First-principles data

WC run on BeCdSeTe in Cc (remark: doubtful: it includes the strain energy of another functional's geometry) finished: mixing energy relative to Be2SeTe and Cd2SeTe in the I-42d structure = 10.50 meV/atom